Task: estimate the r2SCAN meta-GGA result for BaSi(PO4)2 (C2/m).
Answer: shear modulus 62 GPa and Young's modulus 150 GPa

Task: estimate the GW (G0W0@r2SCAN) result for Ga2S3 (R-3c).
Answer: calculated band gap 1.61 eV
Experiment gives Ga2S3 (α, monoclinic, Cc) an optical gap of 3.44 eV.

Task: estimate the PBEsol+DMFT at 600 K, paramagnetic result for Ba4FeNbO8 (P21/c).
Answer: largest instantaneous local moment along one axis by DMFT 4.67 μB, paramagnet's largest lasting local moment along one axis by DMFT 4.64 μB and gap of the paramagnet by DMFT 2.42 eV

Task: estimate the r2SCAN meta-GGA result for the (10-10) surface of wurtzite BeO (P63mc).
Answer: surface energy 1.57 J/m²

Q: What does r2SCAN meta-GGA give for BaBAsO5 (P3121)?
A: The bulk modulus is 84 GPa.

Q: What does HSE06 hybrid DFT give for Li5Fe5Ti2O12 (P1)?
A: The calculated least direct gap is 1.82 eV.

Q: What does r2SCAN+rVV10 give for BaSn2Cl6 (P-31m)?
A: The net magnetic moment is 0.00 μB per atom.

Q: What does HSE06 hybrid DFT give for IrSbTe (P213)?
A: The calculated band gap is 1.26 eV.

Task: estimate the HSE06 hybrid DFT result for BaAl4S7 (Pmn21).
Answer: net magnetic moment 0.00 μB per atom

Q: What does r2SCAN meta-GGA give for the (111) surface of Ti3Sn (Pm-3m)?
A: The work function is 4.23 eV.

Q: What does the RPA on formation and cohesion (on r2SCAN's orbitals) give for NaSr4B3N6 (Im-3m)?
A: The cohesive energy by the RPA is 4.95 eV per atom and the formation energy by the RPA is -1.20 eV per atom.

Task: estimate the r2SCAN+DMFT at 600 K with a fixed double counting, paramagnetic result for Mn5Ge (Cmmm) (double counting: fixed, bands: r2scan, kelvin: 600).
Answer: paramagnet's gap by DMFT 0.0 eV, paramagnet's largest lasting local moment along one axis by DMFT 2.01 μB and largest instantaneous local moment along one axis by DMFT 2.62 μB